DFT results

Crystal	Space group	System	Method	Remark	Result
monoclinic Mo1 N3 Y1	C2/c	-	r²SCAN	-	magnetic moment 0.00 μB/atom
monoclinic B3 Li1 N1	P2₁/c	(0 1 1)-oriented surface	r²SCAN	perhaps lowered by a distortion	surface energy 1.71 J/m2
orthorhombic Bi1 La5 S9	Cmc2₁	-	r²SCAN+rVV10	-	formation energy -2.18 eV/atom
monoclinic As1 Bi1 O5	Cc	-	r²SCAN+rVV10	-	calculated least direct gap 0.91 eV
monoclinic Ga1 Rb1 S1 Se3 Zn2	C2/c	-	r²SCAN	-	shear modulus 20 GPa; Young's modulus 51 GPa
rhombohedral In1 Mg2 Sc7 Se2 Te14 Zr1	R3m	-	r²SCAN	-	volume 31.4 Å³/atom
orthorhombic Ca1 Cu4 La1	Imm2	(0 1 1)-oriented surface	r²SCAN	-	surface energy 0.80 J/m2
orthorhombic Pt1 Ta1	Pmma	(0 1 1)-oriented surface	PBEsol	-	surface energy 2.54 J/m2
monoclinic Cu2 O11 Pa4	C2/c	-	HSE06	-	volume 15.8 Å³/atom
monoclinic Cd1 La1 Nb1 O6 Sr1	P2₁	-	HSE06	-	calculated band gap 5.04 eV
monoclinic Hf1 K2 Te3	C2/m	-	HSE06	-	calculated least direct gap 2.10 eV; calculated band gap with spin-orbit coupling 1.72 eV
monoclinic Bi1 Cu16 Hg8 I1 Si7 Te31	Cm	(2 2 1)-oriented surface	r²SCAN	may be polar	surface energy 0.32 J/m2
monoclinic Nb4 P2 S21	C2	-	r²SCAN+rVV10	-	shear modulus 9 GPa; Young's modulus 24 GPa
tetragonal Cd1 Li2 O4 Si1	I4̄2m	-	r²SCAN	-	calculated band gap 3.27 eV
cubic ordered CoGa₀.₅Al₀.₅	Fm3̄m	(1 1 0)-oriented surface	RPBE	-	adsorption energy of C by RPBE 1.82 eV
LiBe2GaSe4	I-4	(102) surface	r²SCAN	-	surface energy 0.48 J/m2
Ta4Ir5Ga	P2/m	-	r²SCAN	-	formation energy -0.59 eV/atom
tetragonal Al2 Ir2 Pt1 Sb1 Ta3	I4̄m2	-	r²SCAN	-	formation energy -0.73 eV/atom
triclinic O40 Sn1 Sr15 W8	P1	carriers: both	HSE06 with spin-orbit coupling where it matters, averaged at 300 K, over all directions	-	mean hole mass in HSE06 32.53 mₑ
tetragonal Pt5 Si1 Ta1	P4/mmm	neutral platinum monovacancy, under platinum-rich conditions	r²SCAN	-	formation energy 1.23 eV
RbKLi2Mn4As4	Pmma	-	r²SCAN	-	formation energy -0.69 eV/atom
monoclinic S7 Se1 Si2 W2	Pc	(0 1 0)-oriented surface, against: water	HSE06, as a correction to r²SCAN+rVV10	-	ionisation energy by HSE06 5.86 eV; electron affinity by HSE06 3.42 eV
orthorhombic Al7 Cr8 O48 Sb8 Tl1	Cmm2	-	r²SCAN	the magnetic order is undecided	largest atomic moment 1.75 μB; magnetisation 0.19 T; lead of parallel spins over the best other order 0.0 meV per magnetic atom
trigonal F2 S1 Sr2	P3̄m1	-	r²SCAN+rVV10	-	formation energy -3.54 eV/atom